First-principles data

With ωB97M-V//r2SCAN+rVV10, we obtain for the reaction O-H* + Cu(dmap)2 → O-Cu(dmap)* + Hdmap (Cu(dmap)2 = bis(1-dimethylamino-2-propoxo)copper) at a full inhibitor layer of (dimethylamino)trimethylsilane (bound by SiMe3(NMe2) + H* → SiC3H9* + C2H7N; 2.8 per nm²), less one molecule per cell, on amorphous SiO2 with 4.1 OH/nm² (surface cell area 1.45 nm²) (remark: not checked against measurements; an unconfirmed saddle; one patch of a glass that a learned potential made; the slab has a lower form) an energy of the transition state with respect to the separated reactants of -0.46 eV and an activation energy from the adsorbed state of 0.80 eV.
Calculations on the reaction [C7H5O2]* + Hf(NMe2)4 → NMe2* + [C7H5O2]Hf(NMe2)3 (Hf(NMe2)4 = tetrakis(dimethylamido)hafnium) at a full inhibitor layer of benzoic acid (bound by PhCOOH + NH2* → C7H5O2* + NH3; 4.3 per nm²) on a-Si3N4 slab terminated by NH2 (4.3 nm⁻²) and NH (4.3 nm⁻²) (surface cell area 1.16 nm²) with rev-vdW-DF2//r2SCAN+rVV10 (remark: not checked against measurements; from a constrained structure, not a true saddle; its edge-sharing tetrahedra may be unusually reactive; one patch of a glass that a learned potential made; the slab has a lower form) yield an energy of the transition state with respect to the separated reactants of 9.30 eV and an activation energy from the adsorbed state of 9.97 eV.
Calculations on the reaction O-[C2H6ClSi]* + HfCl4 → O-HfCl3* + [C2H6ClSi]Cl at a full inhibitor layer of dichlorodimethylsilane (bound by SiMe2Cl2 + H* → SiC2H6Cl* + HCl; 3.3 per nm²) on amorphous HfO2 with 6.7 OH per nm² (1.19 nm² cell, gas at 10 Pa) with transition-state theory on ωB97M-V//r2SCAN+rVV10 (remark: not checked against measurements; from a constrained structure, not a true saddle; one patch of a glass that a learned potential made; with estimated vibrations) yield a common logarithm of the forward reaction rate coefficient (per second, from the adsorbed state) at 250 °C of -9.8.
With optB88-vdW//r2SCAN+rVV10, we obtain for MoCl5 adsorbed on a full inhibitor layer of aniline (bound by aniline → C6H6N* + ½ H2; 2.7 per nm²) on clean (110) surface of tungsten (surface cell area 1.48 nm²) (remark: not checked against measurements; the inhibitors move aside, over an unknown barrier) a molecular E_ads, negative for exothermic adsorption of -3.86 eV.
With r2SCAN+rVV10, we obtain for an inhibitor layer of pinacolborane (bound by HBpin → BC6H12O2* + ½ H2) on clean (110) surface of molybdenum (supercell area 1.54 nm², surface density 0.7 molecules per nm²) a mean net Bader charge of the largest adsorbed fragment per molecule of -0.58 e.
Calculations on the reaction Ru(EtCp)(NC4H4) → C11H12NRu* + H* (by C-H scission; Ru(EtCp)(NC4H4) = (ethylcyclopentadienyl)(pyrrolyl)ruthenium) at a full inhibitor layer of butanethiol (bound by BuSH → C4H9S* + ½ H2; 6.1 per nm²) on clean (111) surface of copper (surface cell area 1.48 nm²) with rev-vdW-DF2//r2SCAN+rVV10 (remark: not checked against measurements; a surface atom is drawn up, over an unknown barrier; from a constrained structure, not a true saddle) yield an energy of the transition state with respect to the separated reactants of 4.35 eV, an activation energy from the adsorbed state of 4.72 eV and a ΔE‡ shift of the TS level by the inhibitor (inhibited − uninhibited, best site on each) of 3.83 eV.
With rev-vdW-DF2//r2SCAN+rVV10, we obtain for the reaction Ru(EtCp)2 → C14H17Ru* + H* (by C-H scission, and then H2O leaves to the gas; Ru(EtCp)2 = bis(ethylcyclopentadienyl)ruthenium) at a full inhibitor layer of 3-hexyne (bound by hexyne + H* → C6H11*; 2.8 per nm²) on Cu2O(100) with a bridging OH density of 5.6 nm⁻², as a model of the native oxide on Cu (surface cell area 1.43 nm²) (remark: not checked against measurements; from a constrained structure, not a true saddle; the highest top is that of the by-product's leaving) an energy of the transition state with respect to the separated reactants of 1.88 eV, an activation energy from the adsorbed state of 2.51 eV and an energy of an earlier top, at which the bonds change (relative to the separated reactants) of 1.61 eV.
With transition-state theory on rev-vdW-DF2//r2SCAN+rVV10, we obtain for the reaction [C5H4N]* + Mo(cht)(CO)3 → [C5H4N]Mo(cht)(CO)2* + CO (Mo(cht)(CO)3 = tricarbonyl(cycloheptatriene)molybdenum) at a full inhibitor layer of pyridine (bound by pyridine → C5H4N* + ½ H2; 4.5 per nm²) on clean TiN(100) (A = 1.78 nm², P = 10 Pa) (remark: not checked against measurements; from a constrained structure, not a true saddle; its electronic state is in doubt; the final products' energy is unknown; with estimated vibrations) a log10 of the net rate per site in s⁻¹ at 150 °C, ignoring competing reactions of -66.9, a log10 of the net rate per site in s⁻¹ at 250 °C, ignoring competing reactions of -54.7 and a log10 of the net rate per site in s⁻¹ at 350 °C, ignoring competing reactions of -46.4.
With transition-state theory on rev-vdW-DF2//r2SCAN+rVV10, we obtain for the reaction [C6H17N2Si]* + HfCpCl3 → Cl* + [C6H17N2Si]Hf(C5H5)Cl2* (HfCpCl3 = trichloro(cyclopentadienyl)hafnium) at a full inhibitor layer of bis(dimethylamino)dimethylsilane (bound by SiMe2(NMe2)2 → SiC6H17N2* + ½ H2; 1.9 per nm²) on clean (0001) surface of ruthenium (A = 1.57 nm², P = 10 Pa) (remark: not checked against measurements; from a constrained structure, not a true saddle; with estimated vibrations) a common logarithm of the forward reaction rate coefficient (per second, from the adsorbed state) at 250 °C of -0.8.
With optB88-vdW//r2SCAN+rVV10, we obtain for the reaction HfCl4 → HfCl3* + Cl* at a full inhibitor layer of aniline (bound by aniline → aniline*; 0.9 per nm²) on non-crystalline Al2O3 with an areal fluorine density of 7.2 atoms nm⁻² (surface cell area 1.11 nm²) (remark: not checked against measurements; in the adsorbed product the ligand only bridges to the surface; one patch of a glass that a learned potential made; the slab has a lower form) a reaction energy before product desorption, relative to the separated reactants of -1.29 eV.
With rev-vdW-DF2//r2SCAN+rVV10, we obtain for the reaction Ru(tmm)(CO)3 → Ru(tmm)(CO)2* + CO (Ru(tmm)(CO)3 = tricarbonyl(trimethylenemethane)ruthenium) at a full inhibitor layer of butanethiol (bound by BuSH + OH* → C4H9S* + H2O; 5.7 per nm²) on model of the native oxide film on cobalt, wurtzite CoO(0001) with bridging OH at a surface density of 5.7 nm⁻² (surface cell area 1.40 nm²) (remark: not checked against measurements; a structure isn't fully relaxed; from a constrained structure, not a true saddle; this method nearly closes the oxide's gap) an energy of the transition state with respect to the separated reactants of 7.20 eV, an activation energy from the adsorbed state of 7.52 eV and a ΔE‡ shift of the TS level by the inhibitor (inhibited − uninhibited, best site on each) of 6.29 eV.
With transition-state theory on r2SCAN+rVV10, we obtain for MoO2Cl2 adsorbed on a full inhibitor layer of butanethiol (bound by BuSH → C4H9S* + ½ H2; 7.0 per nm²) on clean (111) surface of rhodium (surface cell area 0.99 nm²) (remark: not checked against measurements; r2SCAN+rVV10's magnetism here may be an artefact; with estimated vibrations) a log10(k_des/s⁻¹) for molecular desorption at 250 °C of 12.6.
Calculations on the reaction O-H* + MoO2Cl2 → O-MoO2Cl* + HCl on Si0.5Ge0.5(100), with OH on each dimer's Si and H on its Ge, on alternate sides of the row (1.22 nm² cell, gas at 10 Pa) with transition-state theory on rev-vdW-DF2//r2SCAN+rVV10 (remark: this method missed its lab check on sticking probabilities; a lower, reacted state exists; one random arrangement of the alloy) yield a log10 of the net rate per site in s⁻¹ at 150 °C, ignoring competing reactions of 1.9, a log10 of the net rate per site in s⁻¹ at 250 °C, ignoring competing reactions of 1.3, a log10 of the net rate per site in s⁻¹ at 350 °C, ignoring competing reactions of 0.9 and a log10 of the net rate per site in s⁻¹ at 450 °C, ignoring competing reactions of 0.7.
Calculations on the reaction [C4H9S]* + Ru(tmm)(CO)3 → [C4H9S]Ru(tmm)(CO)2* + CO (Ru(tmm)(CO)3 = tricarbonyl(trimethylenemethane)ruthenium) at a full inhibitor layer of butanethiol (bound by BuSH + NH2* → C4H9S* + NH3; 3.4 per nm²) on Si(100)-(2×1):NH2,H (one pair per dimer, NH2 confined to one side of the dimer row) (A = 1.18 nm², P = 10 Pa) with transition-state theory on rev-vdW-DF2//r2SCAN+rVV10 (remark: not checked against measurements; a spectator ligand has slipped on or left its metal; an unconfirmed saddle; with estimated vibrations) yield a log10 of the net rate per site in s⁻¹ at 150 °C, ignoring competing reactions of -21.4, a log10 of the net rate per site in s⁻¹ at 250 °C, ignoring competing reactions of -17.3 and a log10 of the net rate per site in s⁻¹ at 350 °C, ignoring competing reactions of -14.5.
With optB88-vdW//r2SCAN+rVV10, we obtain for the reaction MoOCl4 → MoCl4* + O* on clean NiAl(110) (surface cell area 0.92 nm²) (remark: r2SCAN+rVV10 missed its lab check on barriers; a higher saddle may lie on the way) an activation energy from the adsorbed state of 0.43 eV and an energy of the transition state with respect to the separated reactants of -2.51 eV.